DFT results

Si dangling bond (backed by three N) with the Si replaced by B, near the interface of Si$_3$N$_4$ on the polar faces of GaN, 5.1 Å into amorphous Si$_3$N$_4$ from interface 2 (N face, (000-1), of GaN)
functional: HSE06 hybrid DFT
remark: one site in one model; shallow levels aren't counted
stable charge from the valence band maximum to the conduction band minimum of GaN: 0.00 e